N12 predicts that CuAl2O4 (Fd-3m) has a N(E) within ~0.4 eV of EF of 0.489 states/eV per atom, a spin polarization around the Fermi energy of -66.87 % and a max. atomic spin moment ms of 0.584 μ_B. DFT (PBEsol) predicts that a neutral Cu-site vacancy in LaCu2Ga3 (P6/mmm) (36 atoms per supercell) has a N(E) within ~0.4 eV of EF of 0.344 states/eV per atom. r2SCAN meta-GGA gives Ta3MnIr4 (Cmmm) a N(E) within ~0.4 eV of EF of 0.560 states/eV per atom, a spin polarization around the Fermi energy of -6.88 % and a max. atomic spin moment ms of 2.857 μ_B. BEEF-vdW predicts that S substituting for Se (site 2 of 2) in 4Hb-TaSe2 (1-in-32 replacement) (remark: doubtful: the cells may differ in a second way, such as a distortion that only some of them made, so their differences needn't come from the stated change) has a N(E) within ~0.4 eV of EF of 0.538 states/eV per atom. rMS-RPBEl gives Sc6As2PSb2Bi (C2/m) a N(E) within ~0.4 eV of EF of 0.221 states/eV per atom. DFT (PBEsol) gives a neutral Zn-on-Y antisite in Y2AuZn7 (P-4m2) (30-atom cell) a N(E) within ~0.4 eV of EF of 0.481 states/eV per atom. r2SCAN meta-GGA gives Y substituting for Ba (4-fold site) in Ba5SrMg4 (P4/mmm) (1-in-20 replacement) a N(E) within ~0.4 eV of EF of 1.018 states/eV per atom. r²SCAN+D3(BJ) predicts that a neutral Hf-site vacancy (next to 4 S and 2 Se) in Hf3TaS2Se6 (P2/m) (36 atoms per supercell) (remark: doubtful: the cell, or its vacuum, may be too small for this result) has a N(E) within ~0.4 eV of EF of 0.171 states/eV per atom. HSE06 hybrid DFT gives ScAuIn5 (P4/mmm) a N(E) within ~0.4 eV of EF of 0.375 states/eV per atom. DFT (PBEsol) predicts that a neutral Pt-site vacancy (site 3 of 4) in YZr2Pt9 (P4/mmm) (24 atoms per supercell) has a N(E) within ~0.4 eV of EF of 0.370 states/eV per atom. TPSS gives Na substituting for Mo in Mo (Im-3m) (1 in 32) (remark: doubtful) a N(E) within ~0.4 eV of EF of 0.594 states/eV per atom. HISS predicts that 1T-NbSe2 has a N(E) within ~0.4 eV of EF of 0.442 states/eV per atom. r2SCAN meta-GGA gives Zr3TiB2 (Cm) a N(E) within ~0.4 eV of EF of 0.755 states/eV per atom, a Hill-averaged shear modulus GH of 78.76 GPa, a Young's modulus (Voigt–Reuss–Hill average) of 197.0 GPa, a Zr2B–Ti2B mixing energy (C2/m endmembers as reference) of 39.33 meV/atom, a Poisson's ratio from the Hill-averaged bulk and shear moduli of 0.251 and a polycrystalline P-wave velocity of 6.310 km s⁻¹. optB86b-vdW gives SrCaMg8Ge6 (I4/mmm) a N(E) within ~0.4 eV of EF of 0.202 states/eV per atom. SG4 predicts that a neutral Al-site vacancy (13-fold site) in Ir3Al4 (R-3m) (28 atoms per supercell) has a N(E) within ~0.4 eV of EF of 0.431 states/eV per atom. HISS predicts that a neutral vanadium-site vacancy (site 2 of 2) in V2W (P63/mmc) (36 atoms per supercell) has a N(E) within ~0.4 eV of EF of 0.432 states/eV per atom. DFT (PBEsol) gives La3CrAl3Ge2 (P31m) a N(E) within ~0.4 eV of EF of 0.426 states/eV per atom, a spin polarization around the Fermi energy of -7.43 % and a max. atomic spin moment ms of 2.741 μ_B. r2SCAN meta-GGA gives Fe substituting for Pt (site 3 of 3) in NbV4Pt5 (P4/mmm) (with 10% iron) a N(E) within ~0.4 eV of EF of 0.797 states/eV per atom. r2SCAN meta-GGA gives a neutral N-site vacancy in Ti4InBiN2 (P-6m2) (32 atoms per supercell) a N(E) within ~0.4 eV of EF of 0.674 states/eV per atom. MGGAC gives H substituting for N in H-phase Ti2AlN (1-in-8 replacement) a N(E) within ~0.4 eV of EF of 0.473 states/eV per atom. HSE06 hybrid DFT predicts that Ti4CoBi2 (C2/c) has a N(E) within ~0.4 eV of EF of 0.552 states/eV per atom. DFT-LDA gives La3AlO (Pm-3m) a N(E) within ~0.4 eV of EF of 0.712 states/eV per atom. MS-B86bl gives a neutral Pd vacancy (4-fold site) in Pd5S2 (P-1) (28-atom cell) a N(E) within ~0.4 eV of EF of 0.587 states/eV per atom. r²SCAN+SOC gives Sc substituting for Ti in TiTaWAl (F-43m) (1-in-8 replacement) a N(E) within ~0.4 eV of EF of 0.466 states/eV per atom.